Computed values

| crystal | space group | case | functional | result |
|---|---|---|---|---|
| alpha-Sr$_{2}$VO$_{4}$ | - | +3% biaxial strain in the (001) plane | LDA | density of states within about 0.2 eV of the Fermi level 0.460 states/eV per atom; spin polarisation near the Fermi level 74.32 %; largest spin moment on one atom 0.525 μB |
| SnPtS$_{2}$Te$_{2}$ | P3m1 | - | mBEEF | density of states within about 0.2 eV of the Fermi level 0.239 states/eV per atom |
| MoSi2-type Zr$_{2}$Pd | I4/mmm | - | LDA | density of states within about 0.2 eV of the Fermi level 0.659 states/eV per atom; mean Fermi velocity 4.334 10⁵ m/s |
| NiAuIn | Imma | +1% uniaxial strain along [010] | PBEsol | density of states within about 0.2 eV of the Fermi level 0.464 states/eV per atom; energy relative to the unstrained cell 0.350 meV/atom; uniaxial stress, positive in tension 0.737 GPa |
| MgAl5 | P-6m2 | - | r²SCAN+rVV10 | density of states within about 0.2 eV of the Fermi level 0.385 states/eV per atom |
| Ni3Cu2Ge | Cmmm | - | vdW-DF3-opt2 | density of states within about 0.2 eV of the Fermi level 0.409 states/eV per atom |
| Ag$_{2}$SnSTe$_{2}$ | P3m1 | - | rev-vdW-DF2 | density of states within about 0.2 eV of the Fermi level 0.665 states/eV per atom |
| indium rhodium silicide InRh$_{2}$Si | P4/mmm | on the lattice of MgRh2Si | LDA+SOC | density of states within about 0.2 eV of the Fermi level 0.467 states/eV per atom; mean Fermi velocity 4.284 10⁵ m/s |
| NbTaSi2C4 | P3m1 | -2.4% uniaxial strain along [11-20] | HSEsol | density of states within about 0.2 eV of the Fermi level 0.278 states/eV per atom; energy relative to the unstrained cell 7.672 meV/atom; uniaxial stress, positive in tension -8.914 GPa |
| intermetallic Au$_{3}$Ag | Pmm2 | at 3 GPa | r²SCAN-L | density of states within about 0.2 eV of the Fermi level 0.318 states/eV per atom; mean Fermi velocity 10.93 10⁵ m/s |
| Sc$_{4}$SiSe$_{3}$ | I4/mmm | -2% uniaxial strain along [100] | HSE06 | density of states within about 0.2 eV of the Fermi level 0.309 states/eV per atom; energy relative to the unstrained cell 5.537 meV/atom; uniaxial stress, positive in tension -4.546 GPa |
| In$_{4}$N$_{3}$Sb | R3m | - | HSEsol | density of states within about 0.2 eV of the Fermi level 0.149 states/eV per atom |